Computed values

scheelite-type LuVO4 in I41/a, La substituting for V, 25% La by DFT-r2SCAN => unit-cell parameter a 5.275 Å, c 10.86 Å, avg. dopant–NN distance (4 neighbors) 2.327 Å, relative change in mean atomic volume 11.15 %
L12 Fe3Ga, vanadium at the iron position, 1 in 24 by DFT-PBEsol (remark: doubtful) => unit-cell parameter a 3.599 Å, avg. dopant–NN distance (12 neighbors) 2.559 Å, relative change in mean atomic volume 0.045 %